Calculated properties

an optimally tuned hybrid with spin-orbit coupling gives Na2ZnSiO4 (space group Pc) a calculated bandgap of 7.00 eV.